First-principles data

non-crystalline In-Zn oxide of metal composition In:Zn = 1:2, In atom (bonded to 5 O; to 6 O without the defect; 2.56 Å from the defect) at an O vacancy (charge 0; the missing O was bonded to 2 In and 2 Zn; nearest metals Zn at 1.5 Å, Zn at 1.6 Å, In at 2.3 Å, In at 2.6 Å and Zn at 2.9 Å)
functional: r2SCAN
remark: not checked against measurements; a learned potential made the glass; with the core hole its sign may differ
In 1s binding energy shift in the initial-state approximation, relative to the In mean in the pristine film: 0.12 eV
initial-state chemical shift of the In 1s XPS binding energy from the same atom's defect-free value: 0.24 eV